{"compound": "Sn3C5Si4", "space_group": "P3m1", "method": "GGA-PBEsol", "ΔHf [eV/atom]": 0.82}
{"compound": "Sn3Ge2SiN8", "space_group": "C2/m", "system": "+1% uniaxial strain along [001]", "method": "GGA-PBEsol", "average volume per atom [A^3/atom]": 11.3}
{"compound": "PtSSe", "system": "sheet", "method": "LDA", "remark": "doubtful", "VBM depth below vacuum [eV]": 6.24}
{"compound": "HfMoCN", "space_group": "R3m", "method": "r²SCAN", "crystallographic density Dx [g/cm^3]": 11.24, "average distance from each atom to its closest neighbor [Å]": 2.193, "unit-cell edge length a [Å]": 3.151, "lattice parameter c [Å]": 15.48, "mean distance between the molybdenum site and the 6 closest atoms [Å]": 2.230}
{"compound": "IrCo", "space_group": "R-3m", "system": "+1.2% uniaxial strain along [11-20]", "method": "PET-OMat-S (machine-learned potential)", "elastic strain energy [meV per atom]": 2.161, "uniaxial stress σ (positive in tension) [GPa]": 4.384}
{"compound": "In3AlPAs3", "space_group": "P3m1", "method": "r²SCAN", "average volume per atom [A^3/atom]": 26.3}
{"compound": "Hf4CN", "space_group": "I-4m2", "system": "-2.25% biaxial strain in the (001) plane", "method": "GGA-PBEsol", "out-of-plane strain normal to (001) [%]": 1.486}
{"compound": "AlIn2GaN2As2", "space_group": "P2", "method": "GGA-PBE", "DOS within ~0.2 eV of EF [states/eV per atom]": 0.153}
{"compound": "MgSnN2", "space_group": "R3m", "system": "+2% uniaxial strain along [0001]", "method": "SevenNet-0+D3(BJ) (machine-learned potential)", "remark": "without LO-TO splitting", "top zone-centre optical mode [1/cm]": 633}
{"compound": "tetragonal ZrO2", "method": "PBE+SOC", "calculated Eg^dir [eV]": 4.147, "lab value": "ZrO2 (tetragonal, P42/nmc): smallest direct gap 5.87 eV (film, nanostructure, 5 nm layers in Al2O3 nanolaminate, Al2O3 absorption subtracted, optical transmission and reflection)"}
{"compound": "BaMg2Sb2", "space_group": "P-3m1", "method": "PET-OMat-S+D3(BJ) (machine-learned potential)", "ΔHf [eV/atom]": -0.74}
{"compound": "MnFePd3Pt3", "space_group": "P2/m", "system": "on the lattice of MnFePd3Ni3", "method": "LDA", "total magnetic moment per atom [Bohr magnetons per atom]": 1.00}
{"compound": "Pt2AgZn", "space_group": "Pmmm", "system": "-2% biaxial strain in the (100) plane", "method": "GGA-PBEsol", "unit-cell edge length a [Å]": 2.885, "b [Å]": 3.595, "lattice parameter c [Å]": 5.642, "crystallographic density Dx [g/cm^3]": 15.98, "average distance from each atom to its closest neighbor [Å]": 2.685, "minimum first-shell distance around Pt [Å]": 2.667}
{"compound": "K2SbNbO6", "space_group": "Fm-3m", "method": "GGA-PBEsol", "ΔHf [eV/atom]": -2.14}
{"compound": "VO2", "space_group": "P21/c", "method": "GGA-PBEsol", "total magnetic moment per atom [Bohr magnetons per atom]": 0.33}
{"compound": "Co3Rh", "space_group": "R-3m", "method": "MACE-MPA-0 (machine-learned potential)", "elastic tensor component C44 [GPa]": 92.83, "ν_VRH": 0.277, "longitudinal wave velocity of the polycrystalline aggregate [km s⁻¹]": 6.078, "isotropic aggregate VS [km s⁻¹]": 3.377, "ΘD (elastic) [K]": 488.6}